Computed values

## Si(100)-2×1 fully terminated by H–Si–Si–H dimers, reaction Si-H* + InCp → Si-In* + CpH (ligand exchange on a hydrogen-ended surface), cell area 1.18 nm²
HSE06-D3(BJ)//r2SCAN+rVV10 results
remark: not checked against measurements
activation energy from the adsorbed state: 1.05 eV
ΔE‡ relative to separated reactants: 0.62 eV
Ea,rev (from adsorbed products): 0.67 eV
overall barrier for reaction and desorption, taken as the largest uphill energy difference from any earlier to any later state: 1.05 eV

## (101) face of α-cristobalite (SiO2) bearing 4.9 single silanols (≡Si–OH) per square nanometre, reaction O-Ta(OEt)4* + H2O → O-Ta(OH)(OEt)3* + EtOH (co-reactant's ligand exchange; following O-H* + Ta(OEt)5 → O-Ta(OEt)4* + EtOH; the grafted Ta is bonded to one O and one OH of the surface), cell area 1.63 nm²
RPBE//r2SCAN+rVV10 results
remark: r2SCAN+rVV10 missed its lab check on barriers
activation energy from the adsorbed state: 0.20 eV
ΔE‡ relative to separated reactants: -0.15 eV
Ea,rev (from adsorbed products): 0.12 eV

## (0001) surface of α-Al2O3, hydroxylated with 15.3 bridging OH per nm², reaction O-H* + O-AlH2(NEtMe2)* → (O)2AlH(NEtMe2)* + H2 (later ligand exchange; following O-H* + AlH3(NEtMe2) → O-AlH2(NEtMe2)* + H2; the grafted Al is bonded to one O and one OH of the surface), cell area 1.37 nm²
HSE06-D3(BJ)//r2SCAN+rVV10 results
remark: r2SCAN+rVV10 missed its lab check on barriers
energy barrier: 0.63 eV

## amorphous La2Si2O7, reaction La-O + H2 → La-H + H-O of one molecule with one La-O bond, at one 2.53 Å bond picked as typical, with the attacked La bonded to 8 O, and the leaving O to 4 La at angles of 93°, 103° and 111° to the bond
rev-vdW-DF2 on r2SCAN+rVV10 geometries results
remark: barely checked against measurements; a learned potential made the glass; other bonds change too; probably about 0.2 eV too low, to judge by coupled cluster on molecules; the search is unsure in glasses with a metal
reaction barrier measured from the molecule's most stable state beside the bond: 1.59 eV